With r²SCAN molecular dynamics, we obtain for the recoil ejection of TiO from the surface of bare TiN(100) + 1.4 O/nm² (single trajectory, recoil energy 7.891 eV, whole TiO group kicked along the outward surface normal, 5 Ti–N bonds to the surface, group's Ti atom 1.66 Å below the topmost atom, 0.71 nm² cell, 0 K) a maximum attractive force on the departing TiO of 4.56 eV/Å, a distance risen by the TiO when the restoring force peaks of 0.940 Å, a polar angle of the TiO flight direction upon escape from the surface of 0 deg, an in-plane translational energy of TiO on leaving the surface of 0.00 eV, a rotation-vibration kinetic energy of the TiO fragment as it breaks free of the surface of 0.00 eV and a slab KE as the TiO fragment clears the surface of 0.40 eV.